Calculated properties

When MgCd3SeTe3 [Pm] is calculated with PBEsol, the average electron effective mass is 0.08 m_0.
We ran PBEsol on Hf2NbVN2 (hafnium niobium vanadium nitride) [Pm] and found that its ΔEf is -1.16 eV per atom.
When intermetallic LiScCuAl [F-43m] is calculated with MACE-MPA-0 (machine-learned potential), the longitudinal wave speed cL in a polycrystal is 6.350 km s⁻¹, the transverse sound velocity vt of the polycrystalline aggregate is 3.982 km s⁻¹ and the Debye temperature from elastic wave velocities is 526.0 K.
When Heusler ZrPd2In is calculated with MS2, the atomic volume is 17.6 Å³/atom.